HSE06 on r²SCAN geometries run on amorphous InGaZnO₄ generated with a cooling rate of 270 K/ps, O atom (bonded to 4 In and 1 Zn at 2.11 to 2.52 Å), melt-quench model no. 8, without defects (remark: such values missed their lab check; a learned potential made the glass) finished: ¹⁷O quadrupolar coupling constant C_Q = 4.23 MHz